MACE-MPA-0 (machine-learned potential) run on Ge4Si11C (space group Pm), neutral Si vacancy (site 8 of 11), 32-atom cell, from the pure elements finished: formation energy = 2.02 eV
r²SCAN+D3(BJ) run on Hf1 Se4 Te1 (space group C2/m), two-dimensional structure, 3 layers thick finished: hole mass (harmonic mean over directions) = 0.196 m_e
PET-OMat-S (machine-learned potential) run on Co5 Ni1 S8 (space group F-43m), Au_Ni center, 1 of 4 replaced finished: substitution energy = 1.24 eV
r²SCAN+SOC run on Ca2Y3S6 (space group C2/m), neutral Xe interstitial, 33-atom cell, from the pure elements (remark: doubtful: it includes the strain energy of another functional's geometry) finished: formation energy = 3.93 eV
HSE06 run on CdSnP2 chalcopyrite finished: calculated widest gap near the Fermi level = 1.153 eV, calculated gap between filled and empty levels = 1.153 eV [expt.: band gap 1.17 eV (chalcopyrite, direct, lowest interband transition A)]
LDA run on Al3 Ge2 Mg3 Zn1 (space group P-62m), (10-10) surface, 17.5 Å thick film (remark: doubtful: it includes the strain energy of another functional's geometry) finished: surface energy = 0.97 J/m²
r2SCAN run on B2 Ba2 Ca1 S6 (space group C2/m), (100) surface, 5.0 Å thick film finished: electron affinity = 1.52 eV
LDA run on SrPb2F6 (space group Immm) (remark: doubtful: it includes the strain energy of another functional's geometry) finished: formation energy = -3.04 eV per atom
HSE06 run on Cu1 Li5 O4 (space group C2/m), (100) surface, 8.9 Å thick film finished: calculated band gap = 2.44 eV
r2SCAN run on Ni1 Ru1 (space group P3m1), (11-20) surface, 6.6 Å thick film finished: density of states within about 0.2 eV of the Fermi level = 1.659 states/eV per atom
PBEsol run on Bi1 N2 U2 (space group I4/mmm), (101) surface, 11.0 Å thick film finished: density of states within about 0.2 eV of the Fermi level = 1.759 states/eV per atom, spin polarisation near the Fermi level = 93.84 %, largest spin moment on one atom = 1.279 μB
r²SCAN+rVV10 run on As1 Ba2 O6 Sc1 (space group Fm-3m), S_O center, 1 of 24 replaced finished: substitution energy = 4.49 eV